Nd5NSe4 (211) (space group P2_1/m, monoclinic) | r2SCAN | adsorption energy of whole NH3 in r2SCAN -0.83 eV
La5Se5S2 (001) (space group C2/m, monoclinic) | r2SCAN | adsorption energy of whole NH3 in r2SCAN -0.97 eV
SrTiN2 (001) (space group P4/nmm, tetragonal) | r2SCAN | adsorption energy of whole NH3 in r2SCAN -0.60 eV
Sc3Ni13B2 (0001) (space group P6/mmm, hexagonal) | r2SCAN | adsorption energy of whole NH3 in r2SCAN -1.10 eV
Ca2ZnN2 (001) (space group I4/mmm, tetragonal) | r2SCAN | adsorption energy of whole NH3 in r2SCAN -0.57 eV
Al4BiSb3 (100) (space group P-43m, cubic) | r2SCAN | adsorption energy of whole NH3 in r2SCAN -1.35 eV
Sn3Ge (001) (space group I-42d, tetragonal) | r2SCAN | adsorption energy of whole NH3 in r2SCAN -0.80 eV
TiMnFe2Ni4Sb4 (101) (space group P-42m, tetragonal) | r2SCAN | adsorption energy of whole NH3 in r2SCAN -1.37 eV
Lu4GaTe3 (10-1) (space group P2/c, monoclinic) | r2SCAN | adsorption energy of whole NH3 in r2SCAN -1.19 eV
Sc4Ge2C (001) (space group I4/mmm, tetragonal) | r2SCAN | adsorption energy of whole NH3 in r2SCAN -1.07 eV
Na2Ba9Sn3O4 (010) (space group Cmmm, orthorhombic) | r2SCAN | adsorption energy of whole NH3 in r2SCAN -0.68 eV
Ti3O4 (201) (space group Cmmm, orthorhombic) | r2SCAN | adsorption energy of whole NH3 in r2SCAN -0.86 eV
Ba4SrGe3 (space group I4/mcm), (112) surface | r2SCAN | adsorption energy of whole NH3 in r2SCAN -0.65 eV
Sc2CSe (space group P63/mmc), (10-12) surface | r2SCAN | adsorption energy of whole NH3 in r2SCAN -1.38 eV
Ca2HgGa (10-1) (space group P2_1/m, monoclinic) | r2SCAN | adsorption energy of whole NH3 in r2SCAN -0.79 eV
Sc6GeC2Se3 (space group C2/m), (10-1) surface | r2SCAN | adsorption energy of whole NH3 in r2SCAN -1.06 eV
RbTiVS4 (010) (space group Cm, monoclinic) | r2SCAN | adsorption energy of whole NH3 in r2SCAN -1.01 eV
TiMnNi4Cu3Al5 (space group R3m), (11-20) surface | r2SCAN | adsorption energy of whole NH3 in r2SCAN -1.41 eV
ZnTiN2 (zinc titanium nitride) (space group Pna2_1, orthorhombic), (100)-oriented surface | r2SCAN | adsorption energy of whole NH3 in r2SCAN -1.70 eV